{"formula": "Pd3NiO4", "sg": "Fmmm, no. 69", "xc": "r2SCAN", "mean distance from Ni to its 4 nearest neighbours [Å]": 1.888}